First-principles data

Cr23C6 (Fm-3m), S substituting for C, 1 in 6
functional: DFT-r2SCAN
substitution energy: 0.5 eV

ZnMoNb₂ (P4/mmm), Hf-on-Nb substitution, substituted fraction x = 1/16
functional: vdW-DF3-opt1
remark: doubtful: it includes the strain energy of another functional's geometry
substitution energy: -0.4 eV